DFT-PBEsol run on Pd2ZnIn2, (100) slab, around 10 Å in thickness, indices relative to the ordered structure's axes, outermost In exchanged for Sn finished: mean distance to the closest neighbouring atom = 2.638 Å, vertical distance between the top and bottom atoms = 9.167 Å, nearest-neighbour separation between a substitutional atom and the host film = 2.855 Å
DFT-r2SCAN run on L10 TaIr (110), 8.1 Å slab finished: mean distance to the closest neighbouring atom = 2.754 Å, distance between the top and bottom atomic planes of the slab = 6.214 Å, smallest interatomic separation = 2.710 Å
DFT-PBEsol run on Au8In (100) in C2/m, 17.2 Å slab finished: mean distance to the closest neighbouring atom = 2.825 Å, distance between the top and bottom atomic planes of the slab = 15.57 Å, smallest interatomic separation = 2.769 Å
DFT-r2SCAN run on Mg2Y2Cu in Ibam, (010) surface, 13.5 Å film finished: mean distance to the closest neighbouring atom = 2.809 Å, distance between the top and bottom atomic planes of the slab = 11.22 Å, smallest interatomic separation = 2.734 Å
DFT-r2SCAN run on YNiCuSi2 (100) in I-4m2, 9.8 Å slab finished: mean distance to the closest neighbouring atom = 2.421 Å, distance between the top and bottom atomic planes of the slab = 8.257 Å, smallest interatomic separation = 2.229 Å
DFT-PBEsol run on CaZr5N6, (010) film, about 15 Å thick ({110} on the underlying cubic axes), with C for the outermost N finished: mean distance to the closest neighbouring atom = 2.243 Å, vertical distance between the top and bottom atoms = 13.17 Å, nearest-neighbour separation between a substitutional atom and the host film = 2.224 Å
DFT-HSE06 run on Rb2KRhF6 in Fm-3m, (110) surface, 9.4 Å film finished: mean distance to the closest neighbouring atom = 2.211 Å, distance between the top and bottom atomic planes of the slab = 8.795 Å, smallest interatomic separation = 1.954 Å
DFT-HSE06 run on Mg2ZnO3 (100) in P4/nmm, 9.0 Å slab finished: mean distance to the closest neighbouring atom = 2.034 Å, distance between the top and bottom atomic planes of the slab = 7.512 Å, smallest interatomic separation = 1.979 Å